Task: estimate the r2SCAN meta-GGA result for trigonal Al$_4$Ga$_3$InN$_8$ [P3m1].
Answer: direction-averaged hole mass m$_h$ (harmonic mean) 0.819 m₀